HSE06 predicts that rhombohedral KHf2(PO4)3 (space group R-3c, #167) has a calculated E_g (direct) of 7.06 eV, a calculated electronic band gap E_g with SOC included of 7.01 eV and a calculated minimum direct band gap with spin-orbit coupling of 7.04 eV.

r²SCAN+rVV10 gives monoclinic SrAuScTe3 (space group P21/m, #11) a mean Bader atomic volume of strontium of 19.9 Å³, a mean Bader atomic volume of gold of 23.7 Å³, a mean Bader atomic volume of scandium of 11.8 Å³ and a mean Bader atomic volume of tellurium of 39.1 Å³.